r2SCAN predicts that Co4Fe3Cr5S16 [P2] has a ΔEf of -0.76 eV per atom.

HSE06 predicts that LiBeCO3F [No. 9] has a calculated band gap of 8.10 eV.

r²SCAN+rVV10 gives vacancy-ordered double perovskite caesium hafnium chloride a calculated density of 4.00 g/cc and a cohesive energy of 4.20 eV per atom. As measured, it has a density of 3.9 g/cm³ (single crystal).

PBE gives SiB2O5 [No. 9] a calculated band gap of 6.12 eV.